Simulation summary

Crystal	Case	Method	Effective CN of Mg	Average bond length lav of Mg [Å]	Effective CN of Zr	Average bond length lav of Zr [Å]	Effective CN of O	Average bond length lav of O [Å]
polar Pca2₁ ZrO2 containing Mg on 3.12% of cation sites together with compensating O-site vacancies on 1.56% of O sites	epitaxial constraint: polar phase (001), biaxial strain -1%, orientation of lowest energy for this phase, 1 SQS, Zr31MgO63	r²SCAN+rVV10	5.6	2.105	6.7	2.135	3.4	2.134